Computed values

SiH$_3$SiHSiH$_3$ adsorbate on the Si termination of Mo$_3$Si(110) with an existing N(CH$_3$)$_2$ adlayer (3.7 N(CH$_3$)$_2$ nm⁻²), 1.35 nm² cell by rev-vdW-DF2 (remark: the layer rearranges into a higher form than its reference, and a lower one may exist; an adsorbate has partly split; the search may have missed a lower arrangement of the layer) => net Bader charge of the adsorbate -0.52 e, ΔΦ$_{ads}$ 0.40 eV, highest harmonic wavenumber of the adsorbate 2155 cm^-1
CH3CCHC(CH2)O adsorbed on Al/Cu-terminated θ-CuAl2(101) by rev-vdW-DF2 => net Bader charge of the adsorbate -2.09 e, work function change upon adsorption at one adsorbate per 1.41 nm² -0.46 eV, highest harmonic wavenumber of the adsorbate 3067 cm^-1
COOH on the (321) surface of molybdenum precovered with 5.4 iodine atoms per nm², 1.11 nm² cell by rev-vdW-DF2 => net Bader charge of the adsorbate -0.89 e, ΔΦ$_{ads}$ 0.16 eV, highest harmonic wavenumber of the adsorbate 3495 cm^-1
HCOOH on the cymene-covered Ru(0001) surface (0.6 cymene nm⁻²), 1.59 nm² cell, cymene: p-cymene by rev-vdW-DF2 => net Bader charge of the adsorbate -0.10 e, ΔΦ$_{ads}$ -0.27 eV, highest harmonic wavenumber of the adsorbate 2987 cm^-1
atomic N adsorbed on Al/Sc-terminated Al3Sc(111) precovered with 12.1 N per nm², 1.16 nm² cell by rev-vdW-DF2 (remark: the surface itself rearranges; the layer rearranges into a lower form than its reference; the layer has a lower arrangement that the search missed; may include a further rebuilding of the surface) => net Bader charge of the adsorbate -2.15 e, ΔΦ$_{ads}$ 0.05 eV, highest harmonic wavenumber of the adsorbate 714 cm^-1
SiH4 adsorbed on Ni-terminated δ-Ni2Si(100) (axes b < a < c) precovered with 5.7 CO per nm², 1.05 nm² cell by rev-vdW-DF2 (remark: the layer rearranges into a higher form than its reference, and a lower one may exist; it may split as it lands) => net Bader charge of the adsorbate 0.05 e, ΔΦ$_{ads}$ -0.15 eV, highest harmonic wavenumber of the adsorbate 2169 cm^-1
surface-bound Ru(CH$_3$NC(CH$_3$)NCH$_2$) on the aluminum/ruthenium-terminated (110) facet of RuAl by rev-vdW-DF2 => net Bader charge of the adsorbate -1.12 e, work function change upon adsorption at one adsorbate per 1.01 nm² -1.43 eV, highest harmonic wavenumber of the adsorbate 3067 cm^-1
Si$_2$H$_6$ on Ir(211) in the presence of preadsorbed acac (1.6 ligands/nm²), 1.82 nm² cell, acac: acetylacetonate by rev-vdW-DF2 (remark: it may split as it lands; the layer has a lower arrangement that the search missed) => net Bader charge of the adsorbate 0.00 e, ΔΦ$_{ads}$ 0.27 eV, highest harmonic wavenumber of the adsorbate 2174 cm^-1
SiH2Cl2 adsorbed on Si-terminated NbSi2(10-12) precovered with 16.9 Nb per nm², 1.53 nm² cell by rev-vdW-DF2 (remark: the surface itself rearranges; an adsorbed state may be short-lived; it may split as it lands; the layer has a lower arrangement that the search missed; the layer is metastable) => net Bader charge of the adsorbate -1.24 e, ΔΦ$_{ads}$ 0.25 eV, highest harmonic wavenumber of the adsorbate 1464 cm^-1
Si(OEt)4 adsorbed on hydroxylated β-Ga2O3(010), with 5.8 terminal OH and 5.8 bridging OH per nm², coverage 0.73 per nm², intact by r2SCAN+rVV10 => net Bader charge of the adsorbate 0.02 e, VL shift upon adsorption -0.78 eV
atomic N adsorbed on GaN(10-10), with one OH on each top Ga and one H on each top N, coverage 1.01 per nm² by r2SCAN+rVV10 (remark: at best metastable, as a reacted form is lower in r2SCAN+rVV10; a bond of the surface opens) => net Bader charge of the adsorbate -0.59 e, VL shift upon adsorption 0.26 eV, absolute Hirshfeld spin moment of the adsorbate 0.69 Bohr magnetons
HI adsorbate on the CoSi(100) slab with mixed Co–Si termination and a pre-existing I adlayer of 6.0 atoms/nm², 1.17 nm² cell by rev-vdW-DF2 => net Bader charge of the adsorbate -0.04 e, ΔΦ$_{ads}$ 0.16 eV, highest harmonic wavenumber of the adsorbate 1871 cm^-1
NO adsorbed at aminated monoclinic HfO$_2$(001) (bridging NH$_2$: 3.8 nm⁻², bridging OH: 3.8 nm⁻²), coverage 0.95 per nm², intact by r2SCAN+rVV10 (remark: the surface is metastable, as it has a lower form) => net Bader charge of the adsorbate -0.06 e, VL shift upon adsorption -0.10 eV, absolute Hirshfeld spin moment of the adsorbate 0.91 Bohr magnetons
AlEt3 adsorbed on fluorinated bixbyite In2O3(111), with 3.4 bridging F per nm², coverage 0.56 per nm², intact by r2SCAN+rVV10 (remark: at best metastable, as a reacted form is lower in r2SCAN+rVV10) => net Bader charge of the adsorbate 0.32 e, VL shift upon adsorption -0.13 eV
ZrCl4 adsorbed on bare InAs(110), coverage 0.64 per nm², intact by r2SCAN+rVV10 => net Bader charge of the adsorbate -0.29 e, VL shift upon adsorption 0.46 eV
Rh(acac)3 adsorbed on Rh(211) precovered with 11.2 B per nm², 1.78 nm² cell, acac: acetylacetonate by rev-vdW-DF2 (remark: the surface itself rearranges) => net Bader charge of the adsorbate -0.75 e, ΔΦ$_{ads}$ -1.46 eV, highest harmonic wavenumber of the adsorbate 3115 cm^-1
SiH$_3$SiH$_2$ on Ni/Si-terminated NiSi(111) with 1.9 dmap nm⁻² preadsorbed, 1.54 nm² cell, dmap: 1-dimethylamino-2-propoxide by rev-vdW-DF2 (remark: the layer has a lower arrangement that the search missed) => net Bader charge of the adsorbate -0.13 e, ΔΦ$_{ads}$ 0.72 eV, highest harmonic wavenumber of the adsorbate 2153 cm^-1
B2H6 adsorbed on fluorinated rutile TiO2(110), with 5.2 terminal F and 5.2 bridging F per nm², coverage 0.87 per nm², intact by r2SCAN+rVV10 (remark: the surface is metastable, as it has a lower form; at best metastable, as a reacted form is lower in r2SCAN+rVV10) => net Bader charge of the adsorbate 0.02 e, VL shift upon adsorption -0.03 eV
SiHCl$_3$* on Si-terminated RhSi(011) (MnP prototype, b < a < c) at a preadsorbed F coverage of 10.1 nm⁻², 1.58 nm² cell by rev-vdW-DF2 (remark: the surface itself rearranges; the layer rearranges into a lower form than its reference; may include a further rebuilding of the surface) => net Bader charge of the adsorbate 0.09 e, ΔΦ$_{ads}$ -0.41 eV, highest harmonic wavenumber of the adsorbate 2248 cm^-1
SiH$_2$Cl$_2$ adsorbed on AlN(10$\bar{1}$0) with one OH on each top Al and one H on each top N, coverage 1.08 per nm², intact by r2SCAN+rVV10 (remark: the surface is metastable, as it has a lower form) => net Bader charge of the adsorbate 0.02 e, VL shift upon adsorption 0.83 eV
NH2 adsorbed on Si(100)-(2×1), with one Br on each dimer atom, coverage 0.85 per nm², intact by r2SCAN+rVV10 (remark: at best metastable, as a reacted form is lower in r2SCAN+rVV10; a bond of the surface opens) => net Bader charge of the adsorbate -0.77 e, VL shift upon adsorption -0.15 eV, absolute Hirshfeld spin moment of the adsorbate 0.00 Bohr magnetons
HfI/HfN(100) with mixed Hf/N termination by rev-vdW-DF2 => net Bader charge of the adsorbate -0.08 e, work function change upon adsorption at one adsorbate per 1.03 nm² 0.47 eV, highest harmonic wavenumber of the adsorbate 160 cm^-1
SiH$_2$I adsorbed on (112)-oriented, Si-terminated tetragonal WSi$_2$ after prior adsorption of 12.9 O atoms/nm², 1.24 nm² cell by rev-vdW-DF2 (remark: the surface itself rearranges; may include a further rebuilding of the surface) => net Bader charge of the adsorbate -0.01 e, ΔΦ$_{ads}$ -0.43 eV, highest harmonic wavenumber of the adsorbate 2180 cm^-1
atomic Cl adsorbed on Al-terminated Al3Ta(110) precovered with 2.9 I per nm², 1.4 nm² cell by rev-vdW-DF2 => net Bader charge of the adsorbate -0.87 e, ΔΦ$_{ads}$ 0.09 eV, highest harmonic wavenumber of the adsorbate 230 cm^-1
CoCl2 adsorbed on Al/Co-terminated CoAl(110) precovered with 5.5 C2H5 per nm², 0.91 nm² cell by rev-vdW-DF2 (remark: the layer rearranges into a higher form than its reference, and a lower one may exist; the search may have missed a lower arrangement of the layer) => net Bader charge of the adsorbate -1.25 e, ΔΦ$_{ads}$ 1.00 eV, highest harmonic wavenumber of the adsorbate 346 cm^-1
O adatom on Si-terminated HfSi(210) (lattice parameters b < c < a) by rev-vdW-DF2 => net Bader charge of the adsorbate -1.46 e, work function change upon adsorption at one adsorbate per 1.07 nm² 0.05 eV, highest harmonic wavenumber of the adsorbate 508 cm^-1